Computed values

With DFT (r2SCAN), we obtain for tetragonal ordered SrMg₁.₅Zn₀.₅Ge₂ (P4̄m2) a nearest-neighbour Mg–Ge distance of 2.61 Å, a nearest-neighbour Zn–Ge distance of 2.69 Å and a nearest-neighbour Sr–Ge distance of 3.42 Å.

Calculations on FrKTe2 (P-62m) with r²SCAN+rVV10 yield a smallest tellurium–tellurium separation d_min of 2.77 Å, a nearest-neighbour K–Te distance of 3.68 Å and a nearest-neighbour Fr–Te distance of 3.82 Å.

With DFT (r2SCAN), we obtain for orthorhombic Na₂LiInP₂ (Ibam) a nearest-neighbour In–P distance of 2.61 Å, a nearest-neighbour Li–P distance of 2.64 Å and a nearest-neighbour Na–P distance of 2.91 Å.

Calculations on orthorhombic SnBi (Imm2) with r²SCAN+rVV10 yield a nearest-neighbour Sn–Bi distance of 3.17 Å.